First-principles data

Within LDA+SOC, the (0001) surface of CrRu3 (P63/mmc) (4.2 Å film) is found to have an E$_{vac}$ − E$_F$ of 5.23 eV.
Within r2SCAN, the Ba$_2$SrReO$_6$ (010) surface (C2/m) (thickness t = 8.9 Å) is found to have an E$_{vac}$ − E$_F$ of 2.64 eV.
A (111)-cut slab of IrRh$_3$ (~11 Å thick, outermost Ir replaced by Sb) was studied in LDA, where its E$_{vac}$ − E$_F$ equals 5.01 eV.
Within HISS, a (11-20)-cut slab of MnCuGa (~8 Å thick, outermost Cu replaced by Ag) (remark: doubtful) is found to have an E$_{vac}$ − E$_F$ of 4.63 eV.
Within HSE06, the (10-11) surface of Sr2P (R-3m) (11.2 Å film) is found to have an E$_{vac}$ − E$_F$ of 2.24 eV.
the LaCuZnGa$_2$ (100) surface (I-4m2) (thickness t = 4.3 Å) was studied in BEEF-vdW, where its E$_{vac}$ − E$_F$ equals 4.04 eV.
Within r2SCAN, the (100) surface of Ag2F5 (C2/c) (13.5 Å film) is found to have an E$_{vac}$ − E$_F$ of 7.29 eV.
Within PBEsol, the hexagonal close-packed tin (0001) surface (thickness t = 5.3 Å) is found to have an E$_{vac}$ − E$_F$ of 4.13 eV. Experiment gives Sn (phase not stated) a work function of 4.42 eV (polycrystal, not well substantiated, contact potential difference).
Within r2SCAN, the YGe (100) surface (Pnma) (thickness t = 7.9 Å) is found to have an E$_{vac}$ − E$_F$ of 2.42 eV.
Within BEEF-vdW, the (10-10) surface of Y2Pt3Cu (P63/mmc) (9.4 Å film) is found to have an E$_{vac}$ − E$_F$ of 3.66 eV.
the YbNiGa (001) surface (Pnma) (thickness t = 7.3 Å) was studied in PBEsol, where its E$_{vac}$ − E$_F$ equals 2.96 eV.
the MgAg$_2$Cu (100) surface (I4/mmm) (thickness t = 10.0 Å) was studied in PBEsol, where its E$_{vac}$ − E$_F$ equals 4.11 eV.
A (11-20)-cut slab of Co$_2$NiSi$_3$ (~8 Å slab cut parallel to {110} of the cubic parent structure, with Mn occupying the outermost Co sites) was studied in r2SCAN, where its E$_{vac}$ − E$_F$ equals 4.80 eV.
the PtNi$_5$ (110) surface (P4/mmm) (thickness t = 7.3 Å) was studied in HSE06 (remark: doubtful: the run may have ended in a false, metastable or unconverged electronic or spin state), where its E$_{vac}$ − E$_F$ equals 4.40 eV.
Within HSE06, the V$_3$Cr$_2$Ru (101) surface (P4/mmm) (thickness t = 8.3 Å) is found to have an E$_{vac}$ − E$_F$ of 3.84 eV.
The (001) surface of TiNb2Si6 (C222) (6.6 Å film) was studied in r²SCAN+SOC, where its E$_{vac}$ − E$_F$ equals 3.95 eV.
the CaMg$_2$Cu$_2$ (010) surface (Cmc2$_1$) (thickness t = 9.0 Å) was studied in HSE06, where its E$_{vac}$ − E$_F$ equals 3.30 eV.
Within r2SCAN, the niobium (10-10) surface (P6$_3$/mmc) (thickness t = 4.7 Å) is found to have an E$_{vac}$ − E$_F$ of 3.88 eV. In the lab, Nb (bcc, Im-3m) shows a work function of 4.3 eV.
the Mg$_2$Sn$_5$ (100) surface (P4/mbm) (thickness t = 15.6 Å) was studied in HSE06, where its E$_{vac}$ − E$_F$ equals 3.86 eV.
Within r2SCAN, the Al$_2$Cu (010) surface (P2$_1$/m) (thickness t = 8.4 Å) is found to have an E$_{vac}$ − E$_F$ of 4.31 eV.
the RuZnO$_4$ (001) surface (P2/c) (thickness t = 5.0 Å) was studied in optPBE-vdW, where its E$_{vac}$ − E$_F$ equals 5.81 eV.
Within LDA, the Ni$_3$InAl$_2$ (110) surface (P4/mmm) (thickness t = 8.3 Å) is found to have an E$_{vac}$ − E$_F$ of 4.78 eV.
the ZrHgS$_2$ (100) surface (C2/c) (thickness t = 15.5 Å) was studied in PBEsol, where its E$_{vac}$ − E$_F$ equals 5.16 eV.
The (100) surface of SrInP (Pnma) (11.1 Å film) was studied in SCAN+rVV10, where its E$_{vac}$ − E$_F$ equals 3.99 eV.